Calculated properties

At the rVV10 level, C₂Cl₄N₃Sb in Cmcm (remark: doubtful) shows a hole effective mass (harmonic mean over directions) of 2.279 m_e.

At the DFT-HSE06 level, NiZnAs in P4/nmm shows a DOS within ~0.2 eV of E_F of 0.281 states/eV per atom.

At the DFT-r2SCAN level, CrHfPt₆ in P4/mmm shows a DOS within ~0.2 eV of E_F of 0.855 states/eV per atom, a spin polarization near the Fermi level of 37.84 % and a largest on-site spin moment of 3.451 μB.

According to rVV10, CF₃I in Cmce (at 1.5 GPa) (remark: doubtful: the result may have an error that comes from the set-up or the analysis) has a conduction-band effective mass of 6.90 m_e.

At the DFT-r2SCAN level, AgGdOSe in P4/nmm (+1.5% biaxial strain in the (001) plane) shows a largest on-site spin moment of 6.753 μB, a strain energy per atom of 3.996 meV/atom and an average of the two in-plane principal stresses (tension taken as positive) of 2.370 GPa.

According to r²SCAN+D3(BJ)-ATM, La₂LiO₆Ta in P2₁/c has a V/N of 13 Å3/atom.

According to LDA+U, Ca₂O₄V in Pbam (spins ferromagnetic) has a largest on-site spin moment of 0.880 μB.

Experimentally, unstrained CSi (6H, P63mc) has a refractive index of 2.6 (visible range). According to SCAN, moissanite-6H (CSi) (+2.25% shear strain between [1-100] and [11-20]) has a strong-absorption onset (α = 10 μm⁻¹) of 5.027 eV, a reflectivity at 589 nm of 20.50 %, a refractive index at 589 nm of 2.655, a k (589 nm) of 0.000, a refractive index at 193 nm of 3.970 and a k (193 nm) of 1.247.

At the rev-vdW-DF2 level, Ga₂MgO₆Si in P-6m2 shows a formation energy from the elements of -2.2 eV per atom.

At the EV93 level, S₂Sc₂Te in Immm shows a hole effective mass (harmonic mean over directions) of 0.303 m_e.

At the DFT-PBEsol level, CuHg2AlSe4 in Cm shows a formation energy from the elements of -0.4 eV per atom.

According to DFT-PBEsol, F₇GaRbSc in Amm2 (-2.4% uniaxial strain along [001]) has a strain energy per atom of 2.690 meV/atom and a uniaxial tensile stress (negative in compression) of -2.256 GPa.